Computed values

Q: What does rev-vdW-DF2//r2SCAN+rVV10 give for the reaction HfCl4 → HfCl3* + Cl* at a full inhibitor layer of benzoic acid (bound by PhCOOH → C7H5O2* + ½ H2; 5.4 per nm²), less one molecule per cell, on pristine Cu(111) (cell footprint 1.48 nm²) (remark: not checked against measurements; the inhibitors move aside, over an unknown barrier; the top may be a constrained point on the way into the layer)?
A: The ΔE‡ relative to the separated reactants is 1.15 eV and the transition-state energy difference between the inhibited and uninhibited surfaces (inhibited − uninhibited, each at its best site) is 1.79 eV.

Task: estimate the optB88-vdW//r2SCAN+rVV10 result for the reaction O-H* + Hf(NMe2)4 → O-Hf(NMe2)3* + HNMe2 (Hf(NMe2)4 = tetrakis(dimethylamido)hafnium) at a full inhibitor layer of phenylphosphonic acid (bound by PhPO3H2 + OH* → PC6H5O3* + H* + H2O; 3.3 per nm²) on a-HfO$_{2}$ (6.7 OH/nm²) (cell footprint 1.19 nm²) (remark: not checked against measurements; a lower path may exist; one patch of a glass that a learned potential made).
Answer: ΔE‡ relative to the separated reactants 1.35 eV, E$_{TS}$ − E$_{IS}$, with the adsorbed state as initial state (IS) 2.64 eV and transition-state energy difference between the inhibited and uninhibited surfaces (inhibited − uninhibited, each at its best site) 3.37 eV